First-principles data

crystal; symmetry; case; method; remark; result
NaSnF₂Cl(010); #11; thickness t = 9.9 Å; HISS; -; theoretical E_gap 5.2 eV
Ta₂WMn; #51; -; r²SCAN+rVV10; -; formation energy -0.1 eV atom⁻¹
YAgS2; C2/m; (110) surface, 11.5 Å film; r²SCAN+D3(BJ)-ATM+SOC; -; valence band maximum below the vacuum level 5.6 eV
Ba₄Au₃Zn; #25; In atom occupying a Zn lattice site (In(Zn)), site fraction 1/4; PBEsol; -; energy of substitution -0.4 eV
NbV₂; #227; -; v2-sregTM; doubtful: the average over energy may be far from the value at the Fermi level itself, and can even change the other way; average DOS within approximately ±0.4 eV of the Fermi level 1.329 states/eV per atom
δ′-dititanium nitride; -; Nb atom occupying a Ti lattice site (Nb(Ti)), 5% Nb doping; MS1; -; average DOS within approximately ±0.4 eV of the Fermi level 0.460 states/eV per atom
Sc₂GeTe₄(001); #2; thickness t = 12.8 Å; HSE06; doubtful: it includes the strain energy of another functional's geometry; surface energy σ 0.9 J m⁻²
tricalcium divanadate (Ca₃V₂O₈); #12; -; HSE06; -; CBM effective mass 1.82 m0